DFT results

At the r²SCAN+U level, AgPdCrO4 (space group Imma) shows a G-modulus of 39.4 GPa, a Young's modulus of elasticity of 109 GPa, a Poisson's ratio of 0.39, a density of 6.60 g/cc, a bulk modulus (K) of 162 GPa and a Ranganathan–Ostoja-Starzewski anisotropy index of 0.43. According to r²SCAN, Cu1 Hf1 In1 Se3 (space group P21/m) has a G-modulus of 16.1 GPa, a Young's modulus of elasticity of 42.1 GPa, a Poisson's ratio of 0.31, a density of 6.76 g/cc, a bulk modulus (K) of 34.0 GPa and a Ranganathan–Ostoja-Starzewski anisotropy index of 3.8. At the r²SCAN level, Ga1 Pt4 Si1 (space group P4/mmm) shows a G-modulus of 71.5 GPa, a Young's modulus of elasticity of 193 GPa, a Poisson's ratio of 0.35, a density of 15.3 g/cc, a bulk modulus (K) of 212 GPa and a Ranganathan–Ostoja-Starzewski anisotropy index of 0.48. According to r²SCAN, Ge2 Y2 Zn1 (space group C2/m) has a G-modulus of 52.7 GPa, a Young's modulus of elasticity of 130 GPa, a Poisson's ratio of 0.24, a density of 6.15 g/cc, a bulk modulus (K) of 82.2 GPa and a Ranganathan–Ostoja-Starzewski anisotropy index of 0.19. At the r²SCAN level, As1 Bi1 Sc4 Te2 (space group P2/m) shows a G-modulus of 43.1 GPa, a Young's modulus of elasticity of 107 GPa, a Poisson's ratio of 0.24, a density of 6.04 g/cc, a bulk modulus (K) of 70.1 GPa and a Ranganathan–Ostoja-Starzewski anisotropy index of 0.59. At the r²SCAN level, NbPd2 (space group Immm) shows a G-modulus of 79.7 GPa, a Young's modulus of elasticity of 212 GPa, a Poisson's ratio of 0.33, a density of 10.9 g/cc, a bulk modulus (K) of 211 GPa and a Ranganathan–Ostoja-Starzewski anisotropy index of 1.2. According to r²SCAN, Li3 Sn4 Zn2 (space group P63/mmc) has a G-modulus of 29.8 GPa, a Young's modulus of elasticity of 73.5 GPa, a Poisson's ratio of 0.23, a density of 5.34 g/cc, a bulk modulus (K) of 46.0 GPa and a Ranganathan–Ostoja-Starzewski anisotropy index of 0.14. According to r²SCAN+U, SrCoP2O7 (space group P21/c) has a G-modulus of 40.2 GPa, a Young's modulus of elasticity of 102 GPa, a Poisson's ratio of 0.26, a density of 3.81 g/cc, a bulk modulus (K) of 70.1 GPa and a Ranganathan–Ostoja-Starzewski anisotropy index of 0.38.